Simulation summary

Task: estimate the PBEsol+DMFT result for HfFe2Al (Pm-3m).
Answer: max. long-lived d moment (PM state) 0.335 μ_B, maximum equal-time d-shell moment 1.682 μ_B and quasiparticle mass enhancement factor m*/mb 1.450

Q: What does PBEsol+DMFT give for RhCu5 (P-3m1)?
A: The max. long-lived d moment (PM state) is 0.165 μ_B, the maximum equal-time d-shell moment is 1.228 μ_B and the quasiparticle mass enhancement factor m*/mb is 1.149.